Computed values

aqueous [Cu(HS)(H2O)], linear, singlet; ligand, in any protonation state: sulfide
functional: B3LYP-D4/C-PCM with no outer waters
bond length from Cu to HS: 2.159 Å
Cu–OH2 bond length: 1.956 angstrom